First-principles data

Sr<sub>2</sub>Cd<sub>2</sub>As<sub>3</sub> (#12) / DFT-r2SCAN / direction-averaged hole mass m<sub>h</sub> (harmonic mean) 0.304 mₑ